According to AM05, the (0 1 0) SnGeSeTe surface (R3m, #160) (t_film = 6.3 Å) has an ionization energy of 4.4 eV.
Experimentally, Sn (I41/amd) has a mean surface energy of 0.685 J/m² (in Sn vapour, wire stretching). At the DFT-PBEsol level, the (11-20) hcp elemental tin surface (t_film = 8.4 Å) shows a surface energy of 0.5 J/m2.
At the DFT-HSE06 level, the (1 1 0) Al2FeSc surface (P4/mmm, #123) (t_film = 4.1 Å) (remark: doubtful) shows a work function of 3.6 eV.
At the vdW-DF3-opt2 level, substitutional Sb on the Si site in Ag2SrSiTe4 (I222, #23) (1 out of 4) (remark: doubtful: it includes the strain energy of another functional's geometry) shows a substitution energy of 1.0 eV.
At the DFT-HSE06 level, Al8RhNi7 (I4/mmm, #139) (dopants close together) (remark: doubtful: it includes the strain energy of another functional's geometry) shows an interaction energy of the pair (negative for attraction) of 0.023 eV.
According to HISS, the (1 0 0) NiIrSrSb2 surface (P4/nmm, #129) (t_film = 6.8 Å) has a calculated band gap of 0.0 eV.
According to TM, Cu6CdMg3Si2 (P3m1, #156) (remark: doubtful: it includes the strain energy of another functional's geometry) has an energy of mixing from Mg2Cu3Si and Cd2Cu3Si in the P63/mmc structure of -6.185 meV/atom.
At the DFT-HSE06 level, tristrontium diarsenide (Immm, #71) shows a calculated band gap of 0.7 eV.
According to DFT-HSE06, a neutral Au-on-S antisite defect (3-fold site) in AuV2S4 (Imm2, #44) (35-atom supercell) has a density of states within about 0.4 eV of the Fermi level of 0.381 states/eV per atom.
At the DFT-HSE06 level, CdCu2SiO4 (Pmn21, #31) shows a calculated band gap of 1.0 eV.
According to DFT-r2SCAN, a neutral H vacancy (9-fold site) in TiBaH4 (R-3m, #166) (42-atom supercell) (remark: doubtful: the cells may differ in a second way, such as a distortion that only some of them made, so their differences needn't come from the stated change) has a density of states within about 0.4 eV of the Fermi level of 0.309 states/eV per atom.
According to DFT-r2SCAN, the (1 0 0) Ga2ZnPt2 surface (P4/mbm, #127) (t_film = 13.9 Å) has a work function of 4.9 eV.
According to optB88-vdW, SrBa3PBr5 (Imm2, #44) has a mean electron mass of 0.48 m_e.
At the MACE-MPA-0 (machine-learned potential) level, CoRuMnSi (F-43m, #216) shows an energy of formation of -0.4 eV/atom.
According to r2SCAN+SOC, the (1 0 0) RhRuCaC2 surface (I-4m2, #119) (t_film = 14.8 Å) has a calculated band gap of 0.0 eV.
At the DFT-PBEsol level, SrPtPd2As (C2/m) shows a density of states within about 0.4 eV of the Fermi level of 0.458 states/eV per atom.